Ag2AuGaF6 (C2/m), neutral interstitial copper, 30 atoms/cell / HSE06 / calculated largest energy gap near the Fermi level 1.374 eV / calculated energy gap between occupied and unoccupied states 1.374 eV / net spin magnetic moment per cell 1 Bohr magnetons / largest atomic spin magnetic moment 0.518 Bohr magnetons
SiC2N4 (Pn-3m) / HLE17 / calculated largest energy gap near the Fermi level 4.818 eV / calculated energy gap between occupied and unoccupied states 4.818 eV
LiLuPdGe (F-43m), Zr substituting for Lu, 1 in 8 / HSE06 / calculated largest energy gap near the Fermi level 0.596 eV / calculated energy gap between occupied and unoccupied states 0.000 eV
wolframite InNbO4 / HISS / calculated largest energy gap near the Fermi level 5.644 eV / calculated energy gap between occupied and unoccupied states 5.644 eV